Simulation summary

Task: estimate the r²SCAN+rVV10 with HSE06 band edges result for cubic RuAl(100) deposited on cubic Rb₃AuO(100) (remark: this method failed a lab check: a barrier's change between two metals on one substrate).
Answer: barrier height ΦBn 0.0219 eV and barrier height ΦBp 0.951 eV

Q: What does r²SCAN+rVV10 with HSE06 band edges give for tetragonal HfH₂(112) deposited on SiO₂(001) [P4₁2₁2] (remark: this method failed a lab check: a barrier's change between two metals on one substrate)?
A: The barrier height ΦBn is 2.63 eV and the barrier height ΦBp is 4.93 eV.

Task: estimate the r²SCAN+rVV10 with HSE06 band edges result for I4/mmm TiAl3(112) on Pnma LaCrO3(001) (remark: this method failed a lab check: a barrier's change between two metals on one substrate).
Answer: barrier height ΦBn 1.60 eV and barrier height ΦBp 2.81 eV

Task: estimate the r²SCAN+rVV10 with HSE06 band edges result for hexagonal Ti₂InN(0001) deposited on cubic C(111) (remark: this method failed a lab check: a barrier's change between two metals on one substrate).
Answer: barrier height ΦBn 4.19 eV and barrier height ΦBp 1.11 eV

Q: What does r²SCAN+rVV10 with HSE06 band edges give for A15 Cr₃Si(100) deposited on tetragonal Ca₂ZnN₂(001) (remark: this method failed a lab check: a barrier's change between two metals on one substrate)?
A: The barrier height ΦBn is 0.758 eV and the barrier height ΦBp is 0.841 eV.

Task: estimate the r²SCAN+rVV10 with HSE06 band edges result for P21/m HfTe3(001) on Pnma CaH2(011) (remark: this method failed a lab check: a barrier's change between two metals on one substrate).
Answer: barrier height ΦBn 3.48 eV and barrier height ΦBp 0.651 eV

Task: estimate the r²SCAN with HSE06 band edges result for an ErSb contact on CdTe(001) (remark: this method failed a lab check: a barrier's change between two contacts on one III–V crystal; this method failed a lab check: a barrier's change between two nitrides or other such compounds on Si or Ge; 4f levels left out).
Answer: barrier height ΦBn 0.163 eV and barrier height ΦBp 1.08 eV

Task: estimate the r²SCAN+rVV10 with HSE06 band edges result for tetragonal FeNi(100) deposited on cubic GaN(110) (remark: this method failed a lab check: a barrier's change between two metals on one substrate).
Answer: barrier height ΦBn 1.16 eV and barrier height ΦBp 1.84 eV

Q: What does r²SCAN with HSE06 band edges give for an Au contact on Si(111)?
A: The barrier height ΦBn is 0.796 eV and the barrier height ΦBp is 0.323 eV.
Measurements on Au on Si find a Schottky barrier for electrons of 0.78 eV (n-type) and a Schottky barrier for holes of 0.35 eV (p-type).

Q: What does r²SCAN+rVV10 with HSE06 band edges give for tetragonal Mo₅Si₃(110) deposited on cubic GaSb(110) (remark: this method failed a lab check: a barrier's change between two metals on one substrate)?
A: The barrier height ΦBn is 0.447 eV and the barrier height ΦBp is 0.167 eV.

Q: What does r²SCAN+rVV10 with HSE06 band edges give for monoclinic Pd₅B₂(100) deposited on foordite SnNb₂O₆(100) (remark: this method failed a lab check: a barrier's change between two metals on one substrate)?
A: The barrier height ΦBn is 0.725 eV and the barrier height ΦBp is 1.76 eV.

Task: estimate the r²SCAN+rVV10 with HSE06 band edges result for fcc Ag(111) deposited on tetragonal Zr₃GeO₈(001), fit 2 (remark: this method failed a lab check: a barrier's change between two metals on one substrate).
Answer: barrier height ΦBn 1.29 eV and barrier height ΦBp 4.42 eV

Q: What does r²SCAN+rVV10 with HSE06 band edges give for cubic ScAl₃(100) deposited on hexagonal BeO(11-20) (remark: this method failed a lab check: a barrier's change between two metals on one substrate)?
A: The barrier height ΦBn is 4.31 eV and the barrier height ΦBp is 5.29 eV.

Task: estimate the r²SCAN with HSE06 band edges result for an α-FeSi₂ contact on Ge(110).
Answer: barrier height ΦBn 0.582 eV and barrier height ΦBp 0.0708 eV

Q: What does r²SCAN+rVV10 with HSE06 band edges give for Ni(111) deposited on tetragonal zirconia-structured HfO₂(101)?
A: The barrier height ΦBn is 2.55 eV.
As measured, Ni on HfO2 has a Schottky barrier for electrons of 3.4 eV (ALD film on (100) Si, internal photoemission).

Q: What does r²SCAN+rVV10 with HSE06 band edges give for I4/mcm V5Si3(110) on I222 Ag2BaSnS4(001) (remark: this method failed a lab check: a barrier's change between two metals on one substrate)?
A: The barrier height ΦBn is 1.07 eV and the barrier height ΦBp is 0.255 eV.

Q: What does r²SCAN+rVV10 with HSE06 band edges give for bcc Ta(111) deposited on tetragonal AlGaAs₂(100) [zincblende (110)], fit 4 (remark: this method failed a lab check: a barrier's change between two metals on one substrate)?
A: The barrier height ΦBn is 0.939 eV and the barrier height ΦBp is 0.811 eV.

Q: What does r²SCAN+rVV10 with HSE06 band edges give for CuAu(101) on Y2Si2O7(111) (thortveitite structure)?
A: The barrier height ΦBn is 2.92 eV.

Task: estimate the r²SCAN+rVV10 with HSE06 band edges result for P42/mnm IrO2(110) on Pm-3m KMgF3(100) (remark: this method failed a lab check: a barrier's change between two metals on one substrate).
Answer: barrier height ΦBn 4.60 eV and barrier height ΦBp 5.20 eV

Q: What does r²SCAN with HSE06 band edges give for a Zr contact on In₂AsP(110) (remark: this method failed a lab check: a barrier's change between two contacts on one III–V crystal; this method failed a lab check: a barrier's change between two nitrides or other such compounds on Si or Ge)?
A: The barrier height ΦBn is -0.00641 eV and the barrier height ΦBp is 0.757 eV.

Task: estimate the r²SCAN+rVV10 with HSE06 band edges result for Ir(111) deposited on quartz-structured SiO₂(0001).
Answer: barrier height ΦBn 3.43 eV

Q: What does r²SCAN+rVV10 with HSE06 band edges give for cubic LaSe(100) deposited on hexagonal BeO(10-10) (remark: this method failed a lab check: a barrier's change between two metals on one substrate)?
A: The barrier height ΦBn is 3.65 eV and the barrier height ΦBp is 5.95 eV.

Q: What does r²SCAN+rVV10 with HSE06 band edges give for 1L-ZrS₂ supported on Ta(100) (remark: the sheet didn't stay whole; this method failed a lab check: a barrier's change between two contacts, against spectra)?
A: The barrier height ΦBn is 0.643 eV and the barrier height ΦBp is 1.34 eV.

Task: estimate the r²SCAN+rVV10 with HSE06 band edges result for hexagonal C(0001) deposited on cubic RbCaF₃(100) (remark: this method failed a lab check: a barrier's change between two metals on one substrate).
Answer: barrier height ΦBn 4.99 eV and barrier height ΦBp 3.73 eV

Q: What does r²SCAN+rVV10 with HSE06 band edges give for Pm-3m NbO(100) on Pnma BiCuS2(001) (remark: this method failed a lab check: a barrier's change between two metals on one substrate)?
A: The barrier height ΦBn is 0.365 eV and the barrier height ΦBp is 0.837 eV.

Q: What does r²SCAN+rVV10 with HSE06 band edges give for kagome CoSn(0001) deposited on tetragonal InGaSb₂(100) [zincblende (110)] (remark: this method failed a lab check: a barrier's change between two metals on one substrate)?
A: The barrier height ΦBn is 0.0372 eV and the barrier height ΦBp is 0.0752 eV.

Q: What does r²SCAN+rVV10 with HSE06 band edges give for hexagonal MgB₂(10-10) deposited on trigonal Pd₃P₂S₈(0001) (remark: this method failed a lab check: a barrier's change between two metals on one substrate)?
A: The barrier height ΦBn is 0.546 eV and the barrier height ΦBp is 1.98 eV.

Task: estimate the r²SCAN+rVV10 with HSE06 band edges result for W(110) on LiTaO3(11−20) (lithium niobate structure).
Answer: barrier height ΦBn 1.27 eV

Q: What does r²SCAN+rVV10 with HSE06 band edges give for 1L-arsenene supported on Cd(0001) (remark: this method failed a lab check: a barrier's change between two contacts, against spectra)?
A: The barrier height ΦBn is 0.488 eV and the barrier height ΦBp is 1.62 eV.

Task: estimate the r²SCAN+rVV10 with HSE06 band edges result for C15 MgCu₂(110) deposited on rhombohedral RbSmO₂(10-14) (remark: this method failed a lab check: a barrier's change between two metals on one substrate; 4f levels left out).
Answer: barrier height ΦBn 1.03 eV and barrier height ΦBp 3.85 eV

Q: What does r²SCAN+rVV10 with HSE06 band edges give for cubic TiN(100) deposited on orthorhombic La₄O₄Se₃(100) (remark: this method failed a lab check: a barrier's change between two metals on one substrate)?
A: The barrier height ΦBn is 0.693 eV and the barrier height ΦBp is 1.54 eV.

Q: What does r²SCAN+rVV10 with HSE06 band edges give for Pm-3m CuAu3(100) on R3m InSe(0001) (remark: this method failed a lab check: a barrier's change between two metals on one substrate)?
A: The barrier height ΦBn is -0.104 eV and the barrier height ΦBp is 1.23 eV.